Simulation summary

Within r2SCAN meta-GGA, CuLa₃Se₇Sn in No. 173 (ε_[112̄0] = -1.5%, uniaxial) is found to have a ΔE vs. the undeformed cell of 1.084 meV atom⁻¹ and a uniaxial stress (tension positive) of -0.886 GPa.

BiFeO₃ in No. 6 was studied in HSE06 hybrid DFT (remark: not the ground state), where its ΔEf equals -1.40 eV/atom.